Calculated properties

## amorphous SiO2 of low density, one Kr atom, at one cell's bottleneck, in a ring of 9 Si and 9 O atoms, centred 2.76 Å from the nearest atom of the undisturbed glass, closest contact Kr to O 2.98 Å
r²SCAN on r²SCAN+rVV10 geometries results
remark: not checked against measurements; the glass is a bond-switching model
E_a for permeation (highest transition state on the easiest route through the glass vs. the free gas): 0.29 eV
energy barrier for diffusion along the easiest path through the glass (highest point minus lowest-energy site): 0.37 eV